## zinc-blende GaAs (F-43m), O on As's site next to S on As's site, charge +1, spin 1/2, about Cs symmetry, nucleus: As with 4 Ga at 2.43 to 2.46 Å, 6.19 Å from the atom with the most spin
DD-PBE0 on HSE06 geometries results
remark: this charge is never the stable one
quadrupole coupling eQVzz/h of ⁷⁵As: 20.2 MHz
net spin on the atom (in its Voronoi cell): 0.012 electrons